We ran SevenNet-0 (machine-learned potential) on SrYScTe4 (P2/m) and found that its bulk modulus is 30 GPa.
When CuPtAl2 (Pmmm, #47) is calculated with MACE-MPA-0 (machine-learned potential) (remark: doubtful: it relaxed to a cell whose proportions differ from the given one's by over 8%), the bulk modulus is 159 GPa.
When Nb8Al (Fmmm) is calculated with DFT (PBEsol), the bulk modulus is 176 GPa.
We ran MACE-MPA-0 (machine-learned potential) on Ga4SnO8 (C2/m, #12) and found that its bulk modulus is 137 GPa.
When Co2PdNi2 (C2/m, #12) is calculated with r2SCAN meta-GGA, the bulk modulus is 199 GPa.
When MgZrRuAg (P4mm, #99) is calculated with PET-OMat-S (machine-learned potential), the bulk modulus is 89 GPa.
We ran PET-OMAD-S (machine-learned potential) on chalcopyrite CdSnSb2 and found that its bulk modulus is 45 GPa.
We ran PET-OMat-S (machine-learned potential) on K2InBiBr6 (R3) and found that its bulk modulus is 13 GPa.
When MgAg2Te2 (P-3m1, #164) is calculated with PET-OMAD-S (machine-learned potential), the bulk modulus is 54 GPa.
When Ba2Ac2O4IBr (Amm2, #38) is calculated with DFT (PBEsol), the bulk modulus is 35 GPa.
We ran DFT (PBEsol) on GaAl4BP6 (Cm) and found that its bulk modulus is 93 GPa.
We ran PET-OMAD-S (machine-learned potential) on NiCu2In (P4/mmm, #123) and found that its bulk modulus is 137 GPa.